CsCl-type DyZn by r²SCAN -> DOS at the Fermi level 1.06 per eV per atom
cubic Bi1 Cs3 O3 [#198] by r2SCAN+rVV10 -> number of electrons in occupied 2p states per O atom 5.2, band center ε_2p − E_VBM of occupied O states -1.04 eV